Calculated properties

HSE06 hybrid DFT predicts that Y on Hf's site next to interstitial Cu in monoclinic HfO2 (P21/c) (charge -1, spin 1/2, about C1 symmetry, nucleus: Hf with 7 O at 2.04 to 2.26 Å, 4.28 Å from the atom with the most spin) (remark: hardly checked against measurements for such a metal; this charge is never the stable one; the orbital term is left out, and may be large; the isotropic part lacks core polarization) has an A_iso(¹⁷⁷Hf) of 40.4 MHz and a ¹⁷⁷Hf anisotropic hyperfine parameter b (A∥ = a + 2b) of 1.25 MHz.
PBEsol on HSE06 geometries predicts that the complex formed by substitutional scandium on the hafnium site and substitutional scandium on the hafnium site in hafnium zirconium oxide (HfZrO4) (Pc, No. 7) (polar orthorhombic phase, Hf and Zr in alternate (001) planes, charge -1, spin 1/2, about C1 symmetry, nucleus: Hf with 7 O at 2.03 to 2.28 Å, 4.67 Å from the atom with the most spin) (remark: this charge is never the stable one; the isotropic part lacks core polarization) has an A_iso(¹⁷⁷Hf) of 3.82 MHz and a ¹⁷⁷Hf anisotropic hyperfine parameter b (A∥ = a + 2b) of 1.60 MHz.